## TiTaAlN (space group P-6m2)
PET-MAD-S 1.6 (machine-learned potential) results
formation energy: -1.04 eV per atom